Computed values

At the rev-vdW-DF2 level, the band of the umbrella of CH3 bonded to Si (one mode per cell) at the reacting site after the step SiH3CH3(g) → SiH3* + CH3* (at the two atoms of one dimer (bare Si and bare Si)) on otherwise H-covered Si(001)-2×1 (2.4 nm² cell) (remark: the product may have lower forms) shows a harmonic wavenumber of 1227 cm-1.
According to LAK + Landauer transport, Cu_Al at the Σ7 (321)[-111] STGB in CsCl-type RuAl (boundary loaded with 1.0 solute atoms per nm²) (remark: the same calculation in r2SCAN missed its lab check on pure metals' clean boundaries; may not be converged) has a specific resistance added to the clean boundary's of -0.060 fΩ m², a specific resistance of 1.12 fΩ m², a mean electron reflection probability of 60.5 % and a Landauer conductance per area of 0.5388 ×10¹⁵ S/m².
At the RPBE level, an O vacancy near the interface of Al-doped HfO2/SiO2 on Si(001) (0.8 Å into the amorphous SiO2 from interface 2, the first interface of SiO2 with HfO2, total charge 0, reaction: Si-Si + H2 → Si-H + H-Si) (remark: one path at one site in one model; may include a change elsewhere in the stack; not checked against measurements) shows an energy of the initial state relative to the neutral site alone and H2 in the gas of 0.42 eV, an energy of the transition state relative to the neutral site alone and H2 in the gas of 3.08 eV and an energy of the final state relative to the neutral site alone and H2 in the gas of 0.60 eV.
At the r²SCAN level, the (100) face of indium arsenide (InAs) in F-43m, no. 216 (As atom 1.29 Å below the topmost atom on the In-terminated face of a relaxed 18.3 Å thick (1×1) slab, opposite face As-terminated, cleaved between planes 1.53 Å apart) (remark: the clean faces are a reconstruction, which may need heat to form; may depend on the slab's thickness) shows an outward displacement from the bulk site of 0.07 Å, a lateral displacement from the bulk site of 0.03 Å, a Bader charge of -0.85 e and a shortest As-In distance of 2.675 Å.
At the HSE06 level, Ti on Hf's site in HfSiO4 in I41/amd (charge +1, spin 1/2, about C1 symmetry, nucleus: O with 1 Si at 1.61 Å, 1 Hf at 2.21 Å and 1 Ti at 2.23 Å, 2.5 Å from the atom with the most spin) shows an isotropic ¹⁷O hyperfine coupling a of -5.57 MHz, an axial ¹⁷O hyperfine coupling b (A∥ = a + 2b) of -9.18 MHz, a quadrupole coupling eQVzz/h of ¹⁷O of 4.46 MHz, a field-gradient asymmetry η of 0.23, a net spin on the atom (in its Voronoi cell) of 0.051 electrons and a net s spin on the atom (in its PAW sphere) of 0.001 electrons.
According to DD-PBE0 + transition-state theory with r2SCAN prefactors, a-In-Ge-O (In:Ge = 5:1) containing an H_i defect (number of atoms: 155, sample index: 6) (remark: a learned potential made the glass; the activation energy is too high, to judge by measurements on In-Ga-Zn oxides) has an activation energy of the defect's diffusivity (charge +1, 100 to 400 °C) of 1.02 eV and a log10 of the diffusivity's Arrhenius prefactor in cm²/s (charge +1, 100 to 400 °C) of -2.0.
According to PBEsol, indium as a solute on the (111) face of Ir in Fm-3m, no. 225 (unreconstructed stepped (332) slab, type-B close-packed step edge with a triangular microfacet, terraces 12.5 Å across, terrace-adsorbed In in the fcc hollow position, 8.1 Å of step per adatom) has a height above the unrelaxed terrace of 2.24 Å and a shortest In-Ir distance of 2.78 Å.
According to PBEsol on HSE06 geometries, the N–Ta complex (N(O)–Ta(Hf)) in m-HfO2 (charge +1, spin 1/2, on the O site with 3 Hf at a mean 2.08 Å, about C1 symmetry, nucleus: Ta with 6 O at 1.94 to 2.17 Å and 1 N at 2.02 Å, part of the defect, 2.02 Å from the atom with the most spin) (remark: this charge is never the stable one) has a net spin on the atom (in its Voronoi cell) of -0.010 electrons.
According to G0W0@ωB97X-D3(BJ)//ωB97X-D3(BJ), gaseous PtOF2 (name: difluorooxoplatinum) (remark: not checked against measurements) has a binding energy of occupied level 7 (counted from the highest, with levels of like energy grouped) of 14.5 eV, a binding energy of occupied level 8 (counted from the highest, with levels of like energy grouped) of 14.9 eV, a binding energy of occupied level 9 (counted from the highest, with levels of like energy grouped) of 15.1 eV, a binding energy of occupied level 10 (counted from the highest, with levels of like energy grouped) of 15.4 eV, a binding energy of occupied level 11 (counted from the highest, with levels of like energy grouped) of 16.0 eV and a binding energy of occupied level 12 (counted from the highest, with levels of like energy grouped) of 16.5 eV.
According to ωB97M-V//ωB97X-D3(BJ), the product complex of the gas-phase protolysis Rh(hfac)(CO)2 + H2O2 → Rh(OOH)(CO)2 + Hhfac (singlet; Hhfac: hexafluoroacetylacetone (enol), hfac: hexafluoroacetylacetonate) (remark: not checked against measurements) has an enthalpy at 298 K relative to the separated reactants of 60.3 kJ/mol.
According to r2SCAN+rVV10, In_1 on Al(100) has a distance to the nearest Al atom (at the easiest hop's saddle) of 2.89 Å, a height above the clean surface's outermost atom (at the easiest hop's saddle) of 2.42 Å and a magnitude of its Hirshfeld spin moment (at the easiest hop's saddle) of 0.00 μB.
At the r²SCAN level, an O atom (bonded to 2 In and 2 Zn; 3.08 Å from the defect) at two interstitial H from a split H2 (charge 0; as one H on metal and a hydroxyl; the metals nearest to either H are Zn at 1.7 Å, Zn at 1.8 Å, In at 2.7 Å, Zn at 2.7 Å and Zn at 2.7 Å) in non-crystalline In–Ga–Zn oxide with [In]:[Ga]:[Zn] = 5:1:6 (remark: not checked against measurements; a learned potential made the glass; with the core hole its sign may differ) shows an initial-state O 1s binding-energy shift (relative to its element's mean in the defect-free film) of -0.09 eV and an initial-state O 1s binding-energy shift (relative to the same atom without the defect) of 0.06 eV.
At the BEEF-vdW on rev-vdW-DF2 geometries level, an ordered monolayer of the carboxylic acid C13H26O2 (R-COOH → RCOO* + ½ H2, R = dodecyl) on clean rhenium (0001) surface (5.08 molecules/nm², 1 per cell) (remark: not checked against measurements) shows a reaction energy per molecule (from the uncoated surface and the gas, negative if favourable) of -1.70 eV and a work function of the uncoated surface of 5.23 eV.
According to r²SCAN, CdTe in F-43m (in uniaxial strain normal to (100), lateral lattice held) has a volume change (at 18% tensile strain) of 18.0 %, a volume change (at 21% tensile strain) of 21.0 % and a volume change (at 24% tensile strain) of 24.0 %.
At the r2SCAN-D4//ωB97X-D3(BJ) level, the pre-reactive complex for gas-phase ligand exchange between Ta(CH3)2F3 and Al(CH3)3 to form Ta(CH3)3F2 and Al(CH3)2F (singlet state) (remark: not checked against measurements) shows an enthalpy at 298 K relative to the separated reactants of -51.1 kJ/mol.
According to r2SCAN with semicore states, a Zn atom (bonded to 4 O at 1.94 to 2.02 Å) in In-Zn-O in the amorphous phase (In:Zn at. ratio 1:2) (melt-quench model no. 4, without defects) (remark: such values missed their lab check; a learned potential made the glass) has a quadrupole coupling C_Q of ⁶⁷Zn of 14.9 MHz.
According to r2SCAN+rVV10, perovskite (BaTiO3)_8 containing 4 Ba-site Ca and 4 Ti-site Hf (single SQS, zero stress, space group P1, pseudocubic axes with a ≤ b ≤ c) (remark: not checked against measurements) has a lattice constant a of 3.979 Å, a lattice constant b of 4.000 Å, a lattice constant c of 4.055 Å and a volume per formula unit of 64.54 Å³.
At the PBEsol level, the band of the antisymmetric Al-O stretch of O bonded to three Al and Hf (mixed with the motion of the slab's own bonds; one mode per cell) at the reacting site after the step O-H* + HfCl4 → O-HfCl3* + HCl on a-Al2O3 with 7.2 surface OH sites per nm² (1.1 nm² surface cell) (remark: not checked against measurements; one small patch, and a learned potential made the glass; other bonds also changed, which the equation doesn't show; the product may have lower forms; rough, from few k-points) shows an infrared intensity (per cell, summed over both in-plane directions) of 650 km/mol.
At the r2SCAN+rVV10 level, Hf(NEtMe)4 adsorbed on bare Ta(110) (associative (non-dissociative) adsorption at 0.81 nm⁻²) shows a deformation energy of the surface of 0.77 eV, a deformation energy of the adsorbate of 1.87 eV, an interaction energy of the deformed adsorbate and surface of -6.02 eV and a nonlocal dispersion term of the adsorption energy of -1.46 eV.
At the binary-encounter-Bethe (BEB) theory on G0W0 levels//ωB97X-D3(BJ) level, gaseous AlMe3(OMe2) (name: (dimethyl ether)trimethylaluminium) (remark: this method missed its lab check) shows a peak total electron-impact ionization cross section of 21.3 Å².
According to rev-vdW-DF2, the band of the Hf-N stretch of NH2 bonded to Hf (one mode per cell) at the reacting site after the step N-Hf(NH2)(NMe2)2* + NH3 → N-Hf(NH2)2(NMe2)* + HNMe2 (earlier: Hf(NMe2)4 binds at N-H and loses NMe2 as HNMe2, then NH3 replaces the grafted group's NMe2 with NH2, releasing HNMe2) on β-Si3N4(0001) with 6.0 NH2 and 6.0 NH per nm² (1.5 nm² cell) (remark: not checked against measurements; the product may have lower forms; less sure, as it couples to atoms that were held) has an infrared intensity (per cell, field normal to the surface) of 1.0 km/mol.
At the r2SCAN ΔSCF on r2SCAN+rVV10 geometries level, a surface N atom (bonded to 3 Ga, and to F of the adsorbate; 0.1 Å below the adsorbate-free surface's top heavy atom) beside reacted SF6 (split into F3S (on N), F (on N) and 2 × F (on Ga)) on clean GaN(10-10) (θ = 1.01 nm⁻²) (remark: its lab check passed, but had no case like this; other products may be lower; less sure, as electrons probably drifted into a level that the hole pulls down) shows a core-level N 1s binding energy (from the vacuum level of the adsorbate-free surface, calibrated to one measured line) of 404.40 eV, a core-level N 1s binding-energy shift (relative to the substrate's own line) of 2.61 eV and a final-state (screening) part of the N 1s shift (relative to the substrate's own line) of 0.64 eV.
At the r2SCAN+rVV10 with HSE06 band edges level, vanadium (V, which isn't a vacancy) on Ge's site in cristobalite-like GeSe2 in I-42d (in the growth that favours it most, with chemical potentials relative to the elements of -2.57 eV for V and -0.89 eV for Ge) (remark: a lower state may be missing; the defect may not keep this charge in a larger cell; an unsure finite-size correction; not checked against measurements) shows a formation energy with Fermi level at valence band top (charge -4) of 9.47 eV.
According to r²SCAN, a single absorbed water molecule (intact H₂O or 2 OH) in bulk amorphous Ga-Zn oxide, Ga:Zn = 1:2 (charge 0, as two hydroxyls, with O bonded to Ga at 1.92 Å, Zn at 2.00 Å, Zn at 2.19 Å, and O bonded to Ga at 1.86 Å, Zn at 1.95 Å) (remark: a learned potential made the glass) has a highest harmonic wavenumber of the defect's atoms, with the host held of 3387 cm-1 and a mean Bader charge of that O of -1.30 e.
According to r²SCAN, I migration by the interstitial mechanism in TaN in P-62m (at rest I takes a site of N and pushes that atom out, at the highest saddle for diffusion along [001], I next to 6 Ta and 8 N, host Ta displaced off the lattice sites) has a Bader charge of I of -0.26 e and a Bader volume of I of 19.8 Å³.
At the HSE06 band edges on the r2SCAN+rVV10 line-up level, the Cr(001)/P4mm-BaTiO3(001)/Cr(001) junction in short circuit (17 cation planes thick, ending in BaO, bcc Cr strained to fit the film, started as one domain, polarity named as it started) (remark: this method missed its lab check; the film split into two opposed domains, so its polarization and field are only means; carriers spilled into the film in r2SCAN+rVV10, so barriers and fields reflect a pinned band edge, not the interface; rough, as the potential in the film isn't linear) shows an electron barrier (interface that the polarization points away from) of -0.06 eV, an electron barrier (interface that the polarization points toward) of -0.08 eV, a hole barrier (interface that the polarization points away from) of 3.32 eV and a hole barrier (interface that the polarization points toward) of 3.33 eV.
According to harmonic transition-state theory on r2SCAN+rVV10//rev-vdW-DF2, the surface reaction Al(CH3)2Cl(ads) → Al(CH3)2(ads) + Cl(ads) on Al/Co-terminated CoAl(110) initially covered with CH3 at 6.6 per nm² (supercell area of 0.91 nm²) (remark: the same calculation in rev-vdW-DF2 missed its lab check on clean surfaces' barriers; the layer rearranges into a higher form than its reference, and a lower one may exist; an adsorbed state may be short-lived; the barrier may be too high, as the path starts above the reactants' lowest state; the saddle has no imaginary mode on a rigid slab; the slab's lower magnetic state isn't used) has a log10 of the forward rate constant in s⁻¹ (200 °C) of 2.6, a log10 of the forward rate constant in s⁻¹ (300 °C) of 4.4, a log10 of the forward rate constant in s⁻¹ (400 °C) of 5.6 and a log10 of the backward rate constant in s⁻¹ (300 °C, per site at unit coverages) of 6.6.
According to rev-vdW-DF2, H2O on Mo(321) with 7.2 preadsorbed Cl atoms per nm² (supercell area of 1.11 nm²) has a shortest bond from adsorbate O to surface Mo of 2.34 Å and a longest O-H bond length within the adsorbate of 1.00 Å.
At the r2SCAN+rVV10 level, a t-ZrO2 (101) slab in vacuum (P42/nmc, 6 cation layers) (Miller indices referred to the 3.6 × 3.6 × 5.2 Å cell, unpassivated, 1 Sn_Zr per 45 Å² surface cell, dopants in the middle layers) (remark: not checked against measurements) shows a mean effective coordination number of Sn of 5.0, a mean bond length of Sn of 2.047 Å, a mean Bader charge of Sn of 2.55 e and a mean change in the bond vectors far from the dopants of 0.05 Å.
According to r²SCAN, an O atom (bonded to 2 In and 1 Ga; to 3 In and 1 Ga without the defect; 3.84 Å from the defect) at an O vacancy (charge +2; the missing O was bonded to 2 In, 1 Ga and 1 Zn; nearest metals In at 2.3 Å, In at 2.3 Å, Ga at 2.3 Å, Zn at 2.4 Å and Ga at 3.6 Å) in amorphous In-Ga-Zn oxide (In:Ga:Zn = 3:2:1) (remark: not checked against measurements; a learned potential made the glass; includes a lasting rearrangement of the glass; without the cell's charged background, about 0.2 eV higher per unit of positive charge; with the core hole its sign may differ) has an initial-state O 1s binding-energy shift (relative to its element's mean in the defect-free film) of -0.20 eV and an initial-state O 1s binding-energy shift (relative to the same atom without the defect) of -0.86 eV.
According to PBEsol on rescaled r2SCAN geometries, S at an interstitial site in Ti in P63/mmc, no. 194 (p(S2) = 1 bar, compound formation neglected) (remark: not checked against measurements; beyond the dilute limit, so only a formal value) has a log10 of the solubility in S atoms per host atom (100 °C) of 31.4, a log10 of the solubility in S atoms per host atom (400 °C) of 15.1 and a log10 of the solubility in S atoms per host atom (800 °C) of 7.6.
According to ωB97M-V//ωB97X-D3(BJ), the RuF5···(CH3)3CNH2 reactant complex on the gas-phase protonolysis pathway to Ru((CH3)3CNH)F4 + HF (multiplicity = 4) (remark: not checked against measurements) has an enthalpy at 298 K relative to the separated reactants of -239.3 kJ/mol.